Computed values

Q: What does DFT-r2SCAN give for the (100) facet of Ag₁₆Ge₇Mg₈O₃₂Si (I4̄) (remark: perhaps lowered by a distortion)?
A: The surface energy is 1.09 J/m2.

Q: What does r2SCAN+rVV10 give for C₂NbTa (R3̄m)?
A: The shear modulus is 227 GPa and the Young's modulus is 555 GPa.

Task: estimate the DFT-PBEsol result for Al₃Co₅ (Cmmm).
Answer: volume 11.1 Å³/atom

Task: estimate the DFT-r2SCAN result for Al₄Cr (Cm).
Answer: net moment 0.00 μB/atom

Task: estimate the DFT-r2SCAN result for AuNi₂Sn₄ (R3̄m).
Answer: elongation of the equilibrium shape 1.14, flatness of the equilibrium shape 1, share of the equilibrium shape on its main form of face 34 %, mean surface energy of the equilibrium shape 0.889 J/m², formation energy of a 5 nm particle -0.042 eV per atom and sphericity of the equilibrium shape 0.95

Task: estimate the DFT-r2SCAN result for Al₃Dy₂Fe₁₄ (R3m).
Answer: energy of formation -0.13 eV/atom

Task: estimate the DFT-r2SCAN result for SrRh2Ga2 (Fddd).
Answer: density 7.06 g/cm³, energy above competing phases -54 meV/atom, cohesive energy 4.44 eV/atom and states at Fermi level 0.02 per eV per atom

Q: What does r2SCAN+U give for FeNd₃O₆ (Cmc2₁)?
A: The shear modulus is 55 GPa and the Young's modulus is 146 GPa.

Q: What does DFT-r2SCAN give for the (130) facet of AgAsPtS₂ (Cmc2₁) (remark: on (130), C next to Pt, H to Pt and S)?
A: The barrier to splitting gaseous CH4 in r2SCAN is 1.039 eV, the barrier to splitting adsorbed CH4 in r2SCAN is 1.14 eV and the transition-state energy for splitting CH4 in r2SCAN is 1.04 eV.

Task: estimate the DFT-r2SCAN result for monoclinic HfO₂ (P2₁/c).
Answer: elongation of the equilibrium shape 1.05, flatness of the equilibrium shape 1.12, share of the equilibrium shape on its main form of face 48 %, mean surface energy of the equilibrium shape 1.40 J/m², formation energy of a 5 nm particle -3.666 eV per atom and sphericity of the equilibrium shape 0.893

Task: estimate the the study of a defect (r2SCAN, against HSE06's band edges) result for Pᵢ in Al₃GaO₆ (R3̄).
Answer: defect's formation energy in mid-gap, under the growth that favours it 8.38 eV and interstitial's formation energy in mid-gap, from its element 7.65 eV

Q: What does r2SCAN+rVV10 give for N₁₆Zr₁₅ (P1̄)?
A: The net moment is 0.00 μB/atom.

Task: estimate the DFT-r2SCAN result for Ca₄Co₃O₁₀ (P2₁/c).
Answer: elongation of the equilibrium shape 1.1, flatness of the equilibrium shape 1.14, share of the equilibrium shape on its main form of face 30 %, mean surface energy of the equilibrium shape 0.93 J/m², formation energy of a 5 nm particle -2.067 eV per atom and sphericity of the equilibrium shape 0.89

Task: estimate the r2SCAN+rVV10 result for ilmenite O₃SnTi.
Answer: density 4.68 g/cm³, energy above competing phases 24 meV/atom and cohesive energy 5.95 eV/atom

Q: What does r2SCAN+U give for SrNiO3 (P6322)?
A: The density is 4.70 g/cm³ and the energy above competing phases is 70 meV/atom.

Task: estimate the r2SCAN+rVV10 result for N₂TaTi (P4/mmm).
Answer: energy of formation -1.58 eV/atom